{"formula": "initially bare Au(100), after adsorbing 0.7 Cl per nm²", "case": "removal of one surface atom as AuCl(g), 1.34 nm² cell", "xc": "RPBE//r2SCAN+rVV10", "remark": "not checked against measurements; an upper bound", "removal energy (at the easiest site found, with any ligands taken from the surface) [eV]": 2.22}
{"formula": "gaseous BCl2(NEt2)", "case": "name: dichloro(diethylamino)borane", "xc": "binary-encounter-Bethe (BEB) theory on G0W0 levels//ωB97X-D3(BJ)", "remark": "not checked against measurements", "total electron-impact ionization cross section at 70 eV [Å²]": 22.2, "total electron-impact ionization cross section at 100 eV [Å²]": 21.5, "total electron-impact ionization cross section at 200 eV [Å²]": 16.9, "total electron-impact ionization cross section at 500 eV [Å²]": 9.78, "total electron-impact ionization cross section at 1000 eV [Å²]": 5.90}
{"formula": "monoclinic zirconium(IV) oxide", "case": "N at an interstitial site, spin magnetic moments of 0 and 1 μB in charge states +5 and +4, respectively, metastable in charge state +5", "xc": "HSE06 hybrid DFT", "remark": "a lower electronic state was found; one charge is never the lowest (negative U); an unsure charge correction; other motions may carry the capture; such barriers missed their lab check, and real ones can be far lower", "Marcus capture barrier (electron capture at charge +5) [eV]": 1.66}
{"formula": "4H-carborundum", "sg": "P63mc", "case": "Ti-N pair (Ti_Si–N_i), 4H polytype, charge 0, Cs symmetry, local vibrational mode: the highest of 2, mainly a stretch of C-N", "xc": "r2SCAN meta-GGA", "harmonic wavenumber [cm-1]": 1417, "harmonic wavenumber (¹⁵N in place of ¹⁴N at the defect's N) [cm-1]": 1391, "harmonic wavenumber (¹³C in place of ¹²C at a C 1.34 Å from the defect's N) [cm-1]": 1394}